Calculated properties

| Formula | System | Functional | Remark | Result |
|---|---|---|---|---|
| bare TiN(100) | dicarbonyl(cyclopentadienyl)cobalt adsorbed, 1.16 nm² cell | r²SCAN+rVV10 | the adsorbed molecule has a nearly broken bond | supercell dipole moment change due to adsorption, positive when the positive end points to the vacuum -0.75 e Å; ΔWF upon adsorption 1.15 eV; zero-point energy correction to the adsorption energy -0.09 eV; harmonic-limit adsorption entropy at 250 °C, 1 bar -181 J/(mol K) |
| a-Si3N4 surface bearing 4.3 NH2 groups and 4.3 NH groups per nm² | butyltrihydroxysilane adsorbed, 1.16 nm² cell | r²SCAN+rVV10 | one patch of a glass that a learned potential made; the slab has a lower form | supercell dipole moment change due to adsorption, positive when the positive end points to the vacuum -0.56 e Å; zero-point energy correction to the adsorption energy 0.10 eV; harmonic-limit adsorption entropy at 250 °C, 1 bar -232 J/(mol K) |
| bare Mo(110) | bis(diethylamino)silane adsorbed, 1.12 nm² cell | r²SCAN+rVV10 | crowded by its periodic images | supercell dipole moment change due to adsorption, positive when the positive end points to the vacuum 0.76 e Å; ΔWF upon adsorption -1.26 eV; zero-point energy correction to the adsorption energy -0.04 eV; harmonic-limit adsorption entropy at 250 °C, 1 bar -239 J/(mol K) |
| bare C54-TiSi2(001) | Hf(NO3)4 adsorbed, 1.57 nm² cell | r²SCAN+rVV10 | a lower, reacted state exists; a structure isn't fully relaxed; includes a rearrangement of the surface; the slab has a lower form | supercell dipole moment change due to adsorption, positive when the positive end points to the vacuum -0.87 e Å; ΔWF upon adsorption 0.99 eV; zero-point energy correction to the adsorption energy -0.07 eV; harmonic-limit adsorption entropy at 250 °C, 1 bar -225 J/(mol K) |
| a-Al2O3 slab with 7.2 surface OH per nm² | butylsilane adsorbed, 1.11 nm² cell | r²SCAN+rVV10 | includes a surface proton's move; one patch of a glass that a learned potential made; the slab has a lower form | supercell dipole moment change due to adsorption, positive when the positive end points to the vacuum 0.07 e Å; zero-point energy correction to the adsorption energy 0.05 eV; harmonic-limit adsorption entropy at 250 °C, 1 bar -181 J/(mol K) |
| bare W(110) slab | p-toluidine adsorbed, 1.13 nm² cell | r²SCAN+rVV10 | - | supercell dipole moment change due to adsorption, positive when the positive end points to the vacuum 0.83 e Å; ΔWF upon adsorption -1.34 eV; zero-point energy correction to the adsorption energy -0.06 eV; harmonic-limit adsorption entropy at 250 °C, 1 bar -235 J/(mol K) |
| bare Rh(111) | H2 adsorbed, 0.99 nm² cell | r²SCAN+rVV10 | r2SCAN+rVV10's magnetism here may be an artefact; the adsorbed molecule has a nearly broken bond | supercell dipole moment change due to adsorption, positive when the positive end points to the vacuum 0.10 e Å; ΔWF upon adsorption -0.19 eV; zero-point energy correction to the adsorption energy 0.06 eV; harmonic-limit adsorption entropy at 250 °C, 1 bar -98 J/(mol K) |
| model SiOCH: methylated a-SiO2, 2.8 Si-CH3 nm⁻², 1.4 OH nm⁻² | isopropoxodimethylaluminium adsorbed, 1.45 nm² cell | r²SCAN+rVV10 | one patch of a glass that a learned potential made; the slab may have a lower form | supercell dipole moment change due to adsorption, positive when the positive end points to the vacuum 0.15 e Å; zero-point energy correction to the adsorption energy 0.16 eV; harmonic-limit adsorption entropy at 250 °C, 1 bar -266 J/(mol K) |
| a-HfO2 slab with 6.7 surface OH per nm² | 1-hexene adsorbed, 1.19 nm² cell | r²SCAN+rVV10 | one patch of a glass that a learned potential made | supercell dipole moment change due to adsorption, positive when the positive end points to the vacuum -0.02 e Å; zero-point energy correction to the adsorption energy 0.03 eV; harmonic-limit adsorption entropy at 250 °C, 1 bar -168 J/(mol K) |
| Si(100)-(2×1) with one Si–OH and one Si–H per dimer and all Si–OH sites along the same edge of the row | HfCl4 adsorbed, 1.18 nm² cell | r²SCAN+rVV10 | - | supercell dipole moment change due to adsorption, positive when the positive end points to the vacuum -0.81 e Å; zero-point energy correction to the adsorption energy 0.05 eV; harmonic-limit adsorption entropy at 250 °C, 1 bar -185 J/(mol K) |
| bare Si0.5Ge0.5(100), with buckled dimers (p(2×2)) | SiCl4 adsorbed, 1.22 nm² cell | r²SCAN+rVV10 | one random arrangement of the alloy | supercell dipole moment change due to adsorption, positive when the positive end points to the vacuum 0.14 e Å; zero-point energy correction to the adsorption energy 0.01 eV; harmonic-limit adsorption entropy at 250 °C, 1 bar -145 J/(mol K) |
| bare Ru(0001) | methanethiol adsorbed, 1.01 nm² cell | r²SCAN+rVV10 | - | supercell dipole moment change due to adsorption, positive when the positive end points to the vacuum 0.58 e Å; ΔWF upon adsorption -1.05 eV; zero-point energy correction to the adsorption energy 0.05 eV; harmonic-limit adsorption entropy at 250 °C, 1 bar -171 J/(mol K) |